## Tl₆WO₁₂ (thallium tungsten oxide) in R3̄, +2.25% [112̄0]/[0001] shear strain
GGA-PBEsol results
computed band gap: 0.20 eV

## Sn₂Zn₅S₇ (tin zinc sulfide) in R3m
HISS results
computed band gap: 0.22 eV

## UPSe in P4/nmm
WC results
computed band gap: 0.00 eV

## Co-Mn-Ni compound CoMn₂Ni₆ in C2/m
r²SCAN results
computed band gap: 0.00 eV